DFT results

Formula  Symmetry  Functional  Magnetization M [μ_B/atom]
NiAu  P4/nmm  r²SCAN  0.36